Calculated properties

| crystal | space group | case | method | remark | result |
|---|---|---|---|---|---|
| MgHgSi2P4 | I-4, No. 82 | Li atom occupying a Hg lattice site (Li_Hg) | r2SCAN with HSE06 band edges | - | transition level above valence band (0/-1) 0.04 eV; transition level below conduction band (0/-1) 2.15 eV |
| InPS4 | I-4 | S vacancy | r2SCAN with HSE06 band edges | further charges may be stable | transition level above valence band (+2/0) 0.87 eV; transition level below conduction band (+2/0) 2.63 eV; transition level above valence band (0/-1) 2.38 eV; transition level below conduction band (0/-1) 1.11 eV; transition level above valence band (-1/-2) 2.57 eV; transition level below conduction band (-1/-2) 0.92 eV |
| cadmium tetraphosphide | P2_1/c, No. 14 | P monovacancy (V_P), Wyck. 4e, frac. coords [0.4, 0.6, 0.1] | DD-RSH-CAM | - | transition level above valence band (+1/0) 0.11 eV; transition level below conduction band (+1/0) 0.87 eV; transition level above valence band (0/-1) 0.13 eV; transition level below conduction band (0/-1) 0.85 eV |
| hafnium silicate | I4_1/amd, No. 141 | H–La complex (H_i–La_Hf) | r2SCAN | - | transition level above valence band (0/-2) 4.13 eV |
| Sr3ScP3 | P2_1/c, No. 14 | Mg atom occupying a Sc lattice site (Mg_Sc) | r2SCAN+rVV10 with HSE06 band edges | - | transition level above valence band (+3/0) 0.30 eV; transition level below conduction band (+3/0) 2.05 eV; transition level above valence band (0/-1) 0.58 eV; transition level below conduction band (0/-1) 1.76 eV |
| tetragonal strontium titanate | - | Ce atom occupying a Sr lattice site (Ce_Sr) | HSE06 | further charges may be stable; By its imaginary polar vibration the perfect crystal would distort at 0 K, and these numbers are for the undistorted form | transition level above valence band (+2/+1) 1.37 eV; transition level below conduction band (+2/+1) 2.02 eV |
| Bi6SeO12 | R-3, No. 148 | H at an interstitial site (H_i) | r2SCAN with HSE06 band edges | further charges may be stable | transition level above valence band (+1/-1) 1.32 eV; transition level below conduction band (+1/-1) 1.70 eV |
| monoclinic hafnium oxide | - | F–N complex (F_i–N_O) | HSE06 | N_O–F_i(0) can rearrange into a lower defect; N_O–F_i can rearrange into a lower defect | transition level above valence band (0/-2) 2.47 eV; transition level below conduction band (0/-2) 3.22 eV |
| SrCaNF | R3m | Ca vacancy | r2SCAN with HSE06 band edges | - | transition level above valence band (-1/-2) 1.30 eV; transition level below conduction band (-1/-2) 1.55 eV |
| wurtzstannite copper zinc germanium sulfide | - | Zn-on-Ge antisite (Zn_Ge) | r2SCAN with HSE06 band edges | - | transition level above valence band (0/-1) 0.12 eV; transition level below conduction band (0/-1) 1.66 eV; transition level above valence band (-1/-2) 0.47 eV; transition level below conduction band (-1/-2) 1.30 eV |
| CaTe2O5 | P2_1/c, No. 14 | interstitial Ca (Ca_i) | DD-RSH-CAM | further charges may be stable | transition level above valence band (+2/0) 4.60 eV; transition level below conduction band (+2/0) 1.59 eV |
| zinc-blende indium phosphide | F-43m, No. 216 | vacancy–O complex (V_In–O_P) | r2SCAN | O_P–v_In(+2) can rearrange into a lower defect; O_P–v_In can rearrange into a lower defect; the host may rearrange around O_P–v_In(+2) | transition level above valence band (+2/0) -0.21 eV |
| Cu2InAlSe4 | I-42m, No. 121 | F atom occupying a Se lattice site (F_Se) | r2SCAN with HSE06 band edges | - | transition level above valence band (+1/0) 0.86 eV; transition level below conduction band (+1/0) 0.32 eV; transition level above valence band (0/-1) 0.90 eV; transition level below conduction band (0/-1) 0.28 eV |
| X2-yttrium orthosilicate | C2/c, No. 15 | Al atom occupying a Si lattice site (Al_Si) | r2SCAN with HSE06 band edges | - | transition level above valence band (0/-1) 1.44 eV; transition level below conduction band (0/-1) 5.07 eV |
| Cd3BeS4 | I-42m | Cd vacancy, site 2a at 0 0 0 | HSE06 | - | transition level above valence band (+2/-1) 0.95 eV; transition level below conduction band (+2/-1) 1.75 eV; transition level above valence band (-1/-2) 1.00 eV; transition level below conduction band (-1/-2) 1.71 eV |
| Zn3O(SO4)2 | P21/m | Li on Zn's site, site 2e at 0.37 0.25 0.26 | DD-RSH-CAM | further charges may be stable | transition level above valence band (0/-1) 2.88 eV; transition level below conduction band (0/-1) 5.47 eV |
| Na2Li(NH2)3 | P4_2/m, No. 84 | C atom occupying a N lattice site (C_N), 8k site at (0.2, 0.72, 0.34) | HSE06 | - | transition level above valence band (+1/0) 1.66 eV; transition level below conduction band (+1/0) 2.33 eV; transition level above valence band (0/-1) 2.90 eV; transition level below conduction band (0/-1) 1.09 eV |
| ZrSe3 | P21/m | P on Se's site, site 2e at 0.04 0.25 0.83 | r2SCAN+rVV10 with HSE06 band edges | - | transition level above valence band (0/-1) 0.44 eV; transition level below conduction band (0/-1) 0.60 eV |
| BaCaZnP2 | Cmc2_1, No. 36 | Li atom occupying a Zn lattice site (Li_Zn) | r2SCAN+rVV10 with HSE06 band edges | - | transition level above valence band (0/-1) 0.03 eV; transition level below conduction band (0/-1) 1.17 eV |
| clinopyroxene CaZnGe2O6 | C2/c, No. 15 | Sb atom occupying a Ge lattice site (Sb_Ge) | r2SCAN with HSE06 band edges | further charges may be stable | transition level above valence band (+1/-1) 3.42 eV; transition level below conduction band (+1/-1) 1.08 eV |
| CaMgGe | Pnma | La on Ca's site | DD-RSH-CAM | further charges may be stable | transition level above valence band (+1/0) 0.17 eV; transition level below conduction band (+1/0) 0.01 eV |
| MgBeSn2As4 | I-4, No. 82 | Al atom occupying a Sn lattice site (Al_Sn), Wyckoff 2d, x = 0, y = 0.5, z = 0.75 | r2SCAN+rVV10 with HSE06 band edges | - | transition level above valence band (0/-1) 0.04 eV; transition level below conduction band (0/-1) 1.23 eV |
| Al8SbAs7 | F-43m, No. 216 | O atom occupying an As lattice site (O_As), 24g site at (0.5, 0.25, 0.25) | HSE06 | further charges may be stable | transition level above valence band (+1/-1) 0.98 eV; transition level below conduction band (+1/-1) 0.72 eV |
| Cu3TaTe4 | P-43m | Te vacancy | HSE06 | - | transition level above valence band (+1/0) 0.41 eV; transition level below conduction band (+1/0) 1.31 eV; transition level above valence band (0/-1) 1.55 eV; transition level below conduction band (0/-1) 0.17 eV |